Computed values

With DFT (r2SCAN), we obtain for monoclinic Ba₂AuAl₂ (C2/c, no. 15) an interband ε2 (0.5 eV) of 29, an interband ε2 (0.75 eV) of 34, an interband ε2 (1 eV) of 24, an interband ε2 (1.25 eV) of 22, an interband ε2 (1.5 eV) of 20 and an interband ε2 (2 eV) of 15.
Calculations on tetragonal ZrNiIn₅ (P4/mmm, no. 123) with DFT (r2SCAN) yield an interband ε2 (3 eV) of 17 and an interband ε2 (5 eV) of 9.6.
With DFT (r2SCAN), we obtain for monoclinic CoSnAs (P2₁/c, no. 14) an interband ε2 (0.5 eV) of 63, an interband ε2 (0.75 eV) of 44, an interband ε2 (1 eV) of 27, an interband ε2 (1.25 eV) of 22, an interband ε2 (1.5 eV) of 21 and an interband ε2 (2 eV) of 27.
With DFT (r2SCAN), we obtain for hexagonal Hf₅In₃B (P6₃/mcm, no. 193) an interband ε2 (3 eV) of 11 and an interband ε2 (5 eV) of 9.5.